Computed values

DFT (r2SCAN) gives a neutral P-site vacancy in BSiPN4 [R3] (49-atom supercell, referenced to the pure elements) a defect formation energy of 8.57 eV.
DFT-PBEsol gives a neutral Cr-site vacancy (site 2 of 2) in MnCr2GeSe6 [R3] (30-atom supercell, referenced to the pure elements) a defect formation energy of 1.04 eV.
TM predicts that a neutral Ga-on-Si antisite (4-fold site) in La2Ni4GaSi3 [P-4m2] (30-atom cell, from the pure elements) (remark: doubtful: it includes the strain energy of another functional's geometry) has a defect formation energy of 0.45 eV.
DFT-PBEsol gives a neutral P-site vacancy in BaFeP [P4/nmm] (24-atom supercell, referenced to the pure elements) a defect formation energy of 5.11 eV.
PET-OMat-S (machine-learned potential) gives a neutral Pt-site vacancy (site 1 of 5) in Sc3HfPt12 [P4/mmm] (32-atom supercell, referenced to the pure elements) a defect formation energy of 2.07 eV.
DFT (r2SCAN) predicts that a neutral Pd-site vacancy in Sc4Pd2AgIn [R-3m] (32-atom supercell, referenced to the pure elements) has a defect formation energy of 2.59 eV.
rev-vdW-DF2 gives a neutral Ta-site vacancy (next to 3 C and 3 N) in TaNbCN [P3m1] (48-atom supercell, referenced to the pure elements) (remark: doubtful: it includes the strain energy of another functional's geometry) a defect formation energy of 3.89 eV.
hybrid DFT (HSE06) predicts that a neutral S-site vacancy (site 2 of 3) in ordered TaWS1.5Se2.5 [P3m1] (36-atom supercell, referenced to the pure elements) (remark: doubtful: it includes the strain energy of another functional's geometry) has a defect formation energy of 3.79 eV.
WC gives a neutral C interstitial in YNi2Ga [P63/mmc] (32-atom cell, from the pure elements) (remark: doubtful: it includes the strain energy of another functional's geometry) a defect formation energy of 0.64 eV.
DFT-PBEsol gives a neutral Ti vacancy (next to 2 Ge, 3 Si and 10 Ti) in Ti10Ge3Si3 [Amm2] (32-atom cell, from the pure elements) a defect formation energy of 3.55 eV.
DFT-PBEsol gives a neutral Sn vacancy in BaPd2SnSb [P4/nmm] (30-atom cell, from the pure elements) a defect formation energy of 2.16 eV.
hybrid DFT (HSE06) predicts that a neutral C vacancy in K2MgC2O6 [R-3m] (33-atom cell, from the pure elements) (remark: doubtful: it includes the strain energy of another functional's geometry) has a defect formation energy of 10.73 eV.
DFT-PBEsol gives a neutral O interstitial defect in Sn4GeSi9 [Cm] (42-atom supercell, referenced to the pure elements) (remark: doubtful: a reported test of magnetic order or of stability may not show what is said of it) a defect formation energy of -2.95 eV.
DFT-PBEsol gives a neutral Al-on-Cu antisite in Ag2CuAl2 [Imm2] (35-atom cell, from the pure elements) (remark: doubtful) a defect formation energy of -0.04 eV.
TPSS gives a neutral N-site vacancy (next to 5 Mo and 1 V) in Ti2VMo5N4 [Pmm2] (24-atom supercell, referenced to the pure elements) (remark: doubtful: it includes the strain energy of another functional's geometry) a defect formation energy of 1.21 eV.
DFT-PBEsol gives a neutral Sr-site vacancy in SrAu3Ge [C2/m] (30-atom supercell, referenced to the pure elements) a defect formation energy of 3.43 eV.
DFT-PBEsol gives a neutral N-site vacancy (next to 3 Sc and 3 Y) in Y3Sc2InN6 [P-3m1] (48-atom supercell, referenced to the pure elements) a defect formation energy of 3.31 eV.
PET-OMAD-S (machine-learned potential) predicts that a neutral Y-on-In antisite (9-fold site) in Y3PdIn5 [P31m] (27-atom cell, from the pure elements) has a defect formation energy of 2.36 eV.
hybrid DFT (HSE06) predicts that a neutral Au-on-Cd antisite in CsAuCdSe2 [C2/m] (30-atom cell, from the pure elements) (remark: doubtful: it includes the strain energy of another functional's geometry) has a defect formation energy of 2.42 eV.
hybrid DFT (HSE06) predicts that neutral Sc on the Y site in YSc2Al3N6 [P-3m1] (48-atom supercell, referenced to the pure elements) (remark: doubtful: it includes the strain energy of another functional's geometry) has a defect formation energy of -1.27 eV.
PET-OMat-S+D3(BJ) (machine-learned potential) gives a neutral As interstitial in AsS [P212121] (32-atom cell, As-rich) a defect formation energy of 0.70 eV.
DFT (r2SCAN) predicts that the neutral Sr self-interstitial in Sr3PtPd8 [C2/m] (36-atom supercell, referenced to the pure elements) (remark: doubtful) has a defect formation energy of 1.89 eV.
DFT-PBEsol gives a neutral Ti-site vacancy (site 3 of 3) in Ti7Co3 [P63mc] (Ti-rich case, periodic cell with 40 atoms) a defect formation energy of 2.10 eV.
SevenNet-0 (machine-learned potential) predicts that neutral Mo on the Se site (site 9 of 10) in Ta3MoVSe10 [R3m] (45-atom supercell, referenced to the pure elements) (remark: doubtful: it includes the strain energy of another functional's geometry) has a defect formation energy of 2.99 eV.
hybrid DFT (HSE06) gives a neutral Pd-on-Rh antisite (next to 3 In, 1 Pd, 3 Rh and 4 Y) in Y2Rh3PdIn2 [P3m1] (32-atom cell, from the pure elements) (remark: doubtful: it includes the strain energy of another functional's geometry) a defect formation energy of -0.45 eV.
hybrid DFT (HSE06) gives a neutral Ni vacancy in HfNiGe [F-43m] (24-atom cell, from the pure elements) (remark: doubtful: it includes the strain energy of another functional's geometry) a defect formation energy of 2.00 eV.
SG4 predicts that neutral Cu on the Ag site in AgCuAl3 [I4mm] (45-atom supercell, referenced to the pure elements) (remark: doubtful: it includes the strain energy of another functional's geometry) has a defect formation energy of -0.06 eV.
AM05 gives neutral La on the Ag site (6-fold site) in LaAg3Sb2 [P-3m1] (36-atom supercell, referenced to the pure elements) (remark: doubtful: it includes the strain energy of another functional's geometry) a defect formation energy of -1.23 eV.
hybrid DFT (HSE06) predicts that a neutral Y-site vacancy (7-fold site) in Y3NbO7 [C2221] (44-atom supercell, referenced to the pure elements) (remark: doubtful: it includes the strain energy of another functional's geometry) has a defect formation energy of 14.08 eV.
DFT-PBEsol gives a neutral Ga-site vacancy (next to 2 P and 2 Sb) in Ga3Al4P3Sb4 [Cm] (42-atom supercell, referenced to the pure elements) (remark: doubtful) a defect formation energy of 2.39 eV.
DFT (r2SCAN) gives neutral In on the Ga site (site 1 of 2) in ordered In0.5Ga0.5Sb [R3m] (32-atom supercell, referenced to the pure elements) a defect formation energy of -0.06 eV.
MACE-MPA-0 (machine-learned potential) predicts that a neutral Ti vacancy in ZrTiSi2Se2 [P4mm] (48-atom cell, from the pure elements) (remark: doubtful: it relaxed to a cell whose proportions differ from the given one's by over 8%) has a defect formation energy of 3.00 eV.